Calculated properties

- Ho2NiAs2 in P63/mmc: r2SCAN interband contribution to ε2 at 0.5 eV 1.7, interband contribution to ε2 at 0.75 eV 7.7, interband contribution to ε2 at 1 eV 15, interband contribution to ε2 at 1.25 eV 24, interband contribution to ε2 at 1.5 eV 17, interband contribution to ε2 at 2 eV 9.2
- LaPd4Ga8 in I4/mmm: r2SCAN interband contribution to ε2 at 0.5 eV 72, interband contribution to ε2 at 0.75 eV 47, interband contribution to ε2 at 1 eV 33, interband contribution to ε2 at 1.25 eV 32, interband contribution to ε2 at 1.5 eV 32, interband contribution to ε2 at 2 eV 27
- Sc4Ru2RhIn in #166: r2SCAN interband contribution to ε2 at 3 eV 12, interband contribution to ε2 at 5 eV 11
- Cs2KPa2O7 in I4/mmm: r2SCAN interband contribution to ε2 at 0.5 eV 10, interband contribution to ε2 at 0.75 eV 7.2, interband contribution to ε2 at 1 eV 2.1, interband contribution to ε2 at 1.25 eV 0.87, interband contribution to ε2 at 1.5 eV 1.1, interband contribution to ε2 at 2 eV 0.89
- Pd7SbTe2 in I4/mmm: r2SCAN interband contribution to ε2 at 0.5 eV 63, interband contribution to ε2 at 0.75 eV 59, interband contribution to ε2 at 1 eV 35, interband contribution to ε2 at 1.25 eV 18, interband contribution to ε2 at 1.5 eV 12, interband contribution to ε2 at 2 eV 7.7
- LaAg10Zn2 in #69: r2SCAN interband contribution to ε2 at 0.5 eV 121, interband contribution to ε2 at 0.75 eV 84, interband contribution to ε2 at 1 eV 57, interband contribution to ε2 at 1.25 eV 34, interband contribution to ε2 at 1.5 eV 20, interband contribution to ε2 at 2 eV 11
- LaMgSn6 in #123: r2SCAN interband contribution to ε2 at 0.5 eV 174, interband contribution to ε2 at 0.75 eV 123, interband contribution to ε2 at 1 eV 85, interband contribution to ε2 at 1.25 eV 57, interband contribution to ε2 at 1.5 eV 40, interband contribution to ε2 at 2 eV 22
- La8P3Se4F in #166: r2SCAN+rVV10 interband contribution to ε2 at 3 eV 5.0, interband contribution to ε2 at 5 eV 7.1
- BaPd2Si in #194: r2SCAN interband contribution to ε2 at 0.5 eV 6.0, interband contribution to ε2 at 0.75 eV 3.8, interband contribution to ε2 at 1 eV 5.6, interband contribution to ε2 at 1.25 eV 6.7, interband contribution to ε2 at 1.5 eV 9.2, interband contribution to ε2 at 2 eV 8.2
- Lu3Pd2Ga9 in #71: r2SCAN interband contribution to ε2 at 3 eV 18, interband contribution to ε2 at 5 eV 8.5
- Ba2Ag7Zn2 in #12: r2SCAN interband contribution to ε2 at 3 eV 4.5, interband contribution to ε2 at 5 eV 4.2
- NbRuAs in #62: r2SCAN interband contribution to ε2 at 3 eV 19, interband contribution to ε2 at 5 eV 10
- Ca5PtGa2 in #140: r2SCAN interband contribution to ε2 at 3 eV 5.2, interband contribution to ε2 at 5 eV 5.1
- Li2SrCu2As2 in #166: r2SCAN interband contribution to ε2 at 3 eV 9.4, interband contribution to ε2 at 5 eV 7.5
- HfSnSe4 in #10: r2SCAN+rVV10 interband contribution to ε2 at 0.5 eV 0.45, interband contribution to ε2 at 0.75 eV 0.58, interband contribution to ε2 at 1 eV 3.1, interband contribution to ε2 at 1.25 eV 3.5, interband contribution to ε2 at 1.5 eV 3.7, interband contribution to ε2 at 2 eV 9.1
- Ni6Zn2Al in #189: r2SCAN interband contribution to ε2 at 3 eV 7.3, interband contribution to ε2 at 5 eV 9.5